Calculated properties

formula	symmetry	system	method	remark	result
Zr2Cu3In2	R-3m	-	r²SCAN	-	formation energy -0.11 eV atom⁻¹
rhombohedral ordered In0.25Al0.75As0.5Sb0.5	R3m, #160	+3% (0001) biaxial strain, out-of-plane dimension fixed	DD-r2SCANH	-	calculated Eg (direct) 1.009 eV
rhombohedral In2Al5P7	R3m, #160	-	GAM	-	V/N 22.0 A^3/atom
trigonal YHf2N3	P-3m1, #164	uniaxially strained by +1% along [0001]	GGA-PBEsol	without LO-TO splitting	highest-frequency Γ mode without LO–TO splitting 529 cm^-1
Au2AgGa2	P-3m1	-	r²SCAN	without LO-TO splitting	highest-frequency Γ mode without LO–TO splitting 172 cm^-1
MgNb2Ni3	P4/mmm	-	GGA-PBEsol	without LO-TO splitting	highest-frequency Γ mode without LO–TO splitting 290 cm^-1
tetragonal Ag3Zn	I4/mmm, #139	-	GGA-PBEsol	-	V/N 16.0 A^3/atom
rhombohedral ordered Cd0.6Zn0.4Se0.2Te0.8	R3m, #160	-	GGA-PBEsol	-	calculated bandgap 0.46 eV